Pt4Bi7Sb (R3); r2SCAN; density 12.84 g/cm³; mean distance to the nearest neighbour 2.762 Å; lattice constant a 9.468 Å; lattice constant c 11.82 Å; mean distance from Bi to its 4 nearest neighbours 2.850 Å; mean distance from Sb to its 4 nearest neighbours 2.773 Å
Hf$_{3}$CN$_{2}$ (Immm); PBEsol; density 13.70 g/cm³; mean distance to the nearest neighbour 2.256 Å; lattice constant a 3.207 Å; lattice constant b 4.522 Å; lattice constant c 9.622 Å; mean distance from N to its 6 nearest neighbours 2.271 Å
Cd$_{4}$Te$_{3}$S (P$\bar{4}$3m); PBEsol; density 5.669 g/cm³; mean distance to the nearest neighbour 2.659 Å; lattice constant a 6.327 Å; mean distance from S to its 4 nearest neighbours 2.576 Å; mean distance from Te to its 4 nearest neighbours 2.798 Å
Te4Se5 (P1); PBE; density 5.281 g/cm³; mean distance to the nearest neighbour 2.586 Å; lattice constant a 7.007 Å; lattice constant b 7.066 Å; lattice constant c 7.109 Å; mean distance from Te to its 2 nearest neighbours 2.639 Å
Sn3Si4Ge (R3); r2SCAN; density 4.823 g/cm³; mean distance to the nearest neighbour 2.490 Å; lattice constant a 10.16 Å; lattice constant c 6.248 Å; mean distance from Ge to its 4 nearest neighbours 2.534 Å; mean distance from Si to its 4 nearest neighbours 2.539 Å
Ti2GeO6 (C2); PBEsol; density 2.853 g/cm³; mean distance to the nearest neighbour 1.771 Å; lattice constant a 9.251 Å; lattice constant b 5.595 Å; lattice constant c 5.951 Å; β of the conventional cell 92.37 °
Ni (I4/mmm); PBE; density 8.960 g/cm³; mean distance to the nearest neighbour 2.487 Å; mean distance from Ni to its 12 nearest neighbours 2.487 Å; vs expt.: Ni (Fm-3m): density = 8.908 g/cm³ (298 K)
Sn$_{3}$Si$_{3}$Ge$_{2}$ (Cm); r2SCAN; density 4.669 g/cm³; mean distance to the nearest neighbour 2.515 Å; lattice constant a 15.62 Å; lattice constant b 4.155 Å; lattice constant c 7.231 Å; β of the conventional cell 117.4 °
Ga$_{2}$ScAlP$_{4}$ (I2$_{1}$2$_{1}$2$_{1}$); PBEsol; density 3.236 g/cm³; mean distance to the nearest neighbour 2.390 Å; lattice constant a 5.511 Å; lattice constant b 5.581 Å; lattice constant c 22.37 Å; mean distance from Al to its 4 nearest neighbours 2.374 Å
CsSnI$_{2}$Br perovskite (P4/mmm); r2SCAN; density 4.257 g/cm³; mean distance to the nearest neighbour 3.272 Å; lattice constant a 6.263 Å; lattice constant c 5.820 Å; mean distance from I to its 2 nearest neighbours 3.132 Å; mean distance from Br to its 2 nearest neighbours 2.910 Å
ZnVF$_{5}$ (C2/c); r2SCAN; density 4.014 g/cm³; mean distance to the nearest neighbour 1.925 Å; lattice constant b 6.134 Å; lattice constant c 7.471 Å; β of the conventional cell 116.5 °; mean distance from Zn to its 5 nearest neighbours 2.011 Å
FeNiTlTeS (C222$_{1}$); PBEsol (remark: not the ground state); density 7.838 g/cm³; mean distance to the nearest neighbour 2.469 Å; lattice constant a 5.451 Å; lattice constant b 13.90 Å; lattice constant c 5.352 Å; mean distance from S to its 4 nearest neighbours 2.183 Å